Compound & Symmetry & Functional & Remark & H$_{4}$NF–H$_{4}$NCl mixing energy (P$\bar{4}$3m endmembers as reference) [meV/atom] \\
\hline
cubic H$_{8}$N$_{2}$ClF & F$\bar{4}$3m, No. 216 & DFT (PBEsol) & doubtful: the cell and its end members may not have kept one structure & 41.44 \\